crystal & space group & system & functional & remark & resistivity ρ at 300 K [μΩ cm] \\
\hline
MoTaAsP & Imm2 & - & DFT-r2SCAN & - & 20.5 \\
ZnLaAsN & R3m & - & DFT-PBEsol & - & 70.8 \\
In$_{3}$Au$_{2}$Sb & R3m & - & DFT-r2SCAN & - & 19.7 \\
InAgCa & I4/mmm & constrained to the CaMgIn lattice & DFT-PBEsol & - & 32.6 \\
NbWCN & Pm & - & DFT-PBEsol & doubtful & 27.0 \\
AuY$_{2}$Mg & P4/mmm & - & DFT-r2SCAN & - & 41.5 \\
TaRu3 & I4/mmm & on the lattice of WRu3 & DFT-r2SCAN & - & 15.3 \\
Ti$_{3}$HfC$_{2}$N$_{2}$ & I4/mmm & - & DFT-r2SCAN & - & 20.2 \\
PtCu5 & P4/mmm & - & DFT-PBEsol & - & 3.4 \\
AuHf$_{2}$C & R3m & constrained to the Nb$_{2}$AuC lattice & DFT-PBEsol & - & 35.2 \\
Al$_{4}$PdSi & R$\bar{3}$m & - & DFT-r2SCAN & - & 14.8 \\
BaRh2B2 & I4/mmm & - & DFT-PBEsol & - & 23.4 \\
B2 CdY & Pm$\bar{3}$m & - & DFT-PBEsol & - & 40.8 \\
Pt$_{2}$CaBaN$_{2}$ & P$\bar{4}$m2 & - & DFT-r2SCAN & doubtful & 5.8 \\
Al$_{4}$Mg & I4/m & - & DFT-r2SCAN & - & 3.8 \\
InNi$_{3}$Si$_{2}$ & P6/mmm & - & DFT-PBEsol & - & 15.8 \\
Nb$_{2}$VZrN$_{4}$ & Pmm2 & constrained to the ZrTaNb$_{2}$N$_{4}$ lattice & DFT-PBEsol & - & 55.2 \\
CuPtW & P4/nmm & - & DFT-PBEsol & - & 10.8 \\
Nb$_{2}$ZrN$_{3}$ & P$\bar{6}$m2 & - & DFT-PBEsol & - & 28.0 \\
HfZrAg2Cu2Al2 & P-4m2 & - & DFT-r2SCAN & - & 23.1 \\
AuMgSrSi$_{2}$ & I$\bar{4}$m2 & - & DFT-r2SCAN & - & 13.5 \\
Ti3W2Ru & P4/mmm & - & DFT-PBEsol & - & 19.7 \\
ZnRuYSi$_{2}$ & I$\bar{4}$m2 & - & DFT-r2SCAN & - & 54.6 \\
Al$_{3}$CuSc$_{2}$ & Cm & constrained to the Y$_{2}$CuAl$_{3}$ lattice & DFT-PBEsol & - & 53.2 \\
Re$_{3}$Ti$_{5}$ & P4/mmm & - & DFT-PBEsol & - & 44.1 \\
VW & Amm2 & - & DFT-r2SCAN & - & 12.6 \\
InZr$_{3}$B & Pm$\bar{3}$m & - & DFT-PBEsol & doubtful: two programs disagree under PBEsol & 80.9 \\
CaZn2Cu4 & I4/mmm & - & DFT-PBEsol & - & 10.7 \\
ScRhGa5 & P4/mmm & - & DFT-r2SCAN & - & 16.6 \\
Ru$_{6}$WTa & P4/mmm & - & DFT-PBEsol & - & 12.5 \\
Zr$_{2}$CN & Pnnm & - & DFT-r2SCAN & - & 39.4 \\
PtLaBN & P4/nmm & - & DFT-PBEsol & doubtful & 25.5 \\